As2O9W2 (Cmce) was studied in r2SCANh, of the electrons alone, at long wavelengths, where its double refraction equals 0.215 and its refractive index n equals 2.131. PbTi2O6 (C2/m) was studied in Boltzmann equation in r2SCAN, where its relative coherence contribution to the lattice thermal conductivity at room temperature (BTE, r2SCAN) equals 8.77 %, its anisotropy factor κ_lat(max)/κ_lat(min) at room temperature from the BTE with the r2SCAN meta-GGA equals 1.49, its lowest directional κL at room temperature (r2SCAN, phonon BTE) equals 4.81 W m⁻¹ K⁻¹, its mode-averaged phonon linewidth normalized by frequency at room temperature with the r2SCAN meta-GGA equals 3.1 % and its r²SCAN-calculated mean κph at room temperature equals 5.72 W m⁻¹ K⁻¹. GaPdV6 (Pm-3) was studied in DFT (r2SCAN), where its formation energy from the elements equals -0.20 eV atom⁻¹. Cd2OSe (I-42d) was studied in DFT (r2SCAN), where its mass per unit volume equals 6.16 g/cm3, its formation energy ΔEcp relative to the most competing phases equals 84 meV/atom and its crystal binding energy relative to isolated atoms equals 2.80 eV atom⁻¹. GaSi2Y6 (Immm) was studied in Meep, on r2SCAN, where its WGP extinction ratio at 193 nm equals 15.4 dB and its WGP transmission T (λ = 193 nm) equals 28 %. Within DFT (r2SCAN), Ga3LiMg3 (Cmcm) is found to have a mass per unit volume of 3.58 g/cm3, a formation energy ΔEcp relative to the most competing phases of 59 meV/atom, a crystal binding energy relative to isolated atoms of 2.34 eV atom⁻¹ and a density of states at the Fermi level of 0.32 per eV per atom. The (1 0 1) facet of Re2V13 (P-1) was studied in DFT (r2SCAN), where its surface energy per unit area equals 2.97 J m-2. Hf2Lu2O7 (C2/m) was studied in DFT (r2SCAN), where its r2SCAN-BTE phonon thermal conductivity at room temperature, maximised over all directions equals 4.65 W m⁻¹ K⁻¹. The (21-34) facet of Ca3O6U (R-3) was studied in DFT (r2SCAN), where its surface energy per unit area equals 1.07 J m-2. Within r2SCAN, with independent particles, MnZn8 (I4/mmm) is found to have an imaginary refractive index k of the film at 193 nm of 2.01, a film refractive index at 193 nm of 0.43 and a thickness giving an optical density (OD) of 3 at a wavelength of 193 nm of 59 nm. Within hybrid DFT (HSE06), Zn(N3)2 (C2) is found to have a calculated minimum direct band gap of 5.00 eV. GaS3Sc (Cmc21) was studied in r2SCAN+rVV10, where its lattice thermal conductivity κa at room temperature from r2SCAN BTE calculations equals 13.38 W m⁻¹ K⁻¹, its κL along b at room temperature (r2SCAN, phonon BTE) equals 1.54 W m⁻¹ K⁻¹, its κL,c(300 K) from DFT (r2SCAN) + phonon BTE equals 8.95 W m⁻¹ K⁻¹, its Λ50 at room temperature (phonon BTE, r2SCAN) equals 105.8 nm, its isotropic average of the lattice thermal conductivity tensor at room temperature without isotopic disorder (phonon Boltzmann equation, r2SCAN meta-GGA) equals 8.01 W m⁻¹ K⁻¹ and its relative weight of four-phonon processes in the scattering of heat-conducting phonons at room temperature (r2SCAN Boltzmann transport) equals 6.6 %. Cl6Mn2Pb (P-31m) (gap: HSE06, wavelength: 589, thickness: 500) was studied in r2SCAN+U+rVV10 with independent particles and HSE06's gap, at long wavelengths, where its long-wavelength refractive index (IPA) equals 1.93 and its Δn(ω→0) in the IPA equals 0.002. Within r2SCAN+U, Li5O8Si2V (P21) (remark: the magnetic order is undecided) is found to have a maximum on-site magnetic moment of 1.46 Bohr magnetons, a magnetic polarization J of 0.14 T and an energy of the lowest non-ferromagnetic order relative to the ferromagnetic state of 0.0 meV per magnetic atom. Within the bands' velocities (r2SCAN, with PBEsol's spin-orbit correction), Hf2NbSi2 (P4/mbm) is found to have a bare plasma frequency from the r2SCAN functional, after any correction for spin-orbit effects of 3.61 eV. Within DFT (r2SCAN), the (312) surface of Sc3PtSi3 (Pnma) is found to have an electron work function of 3.99 eV.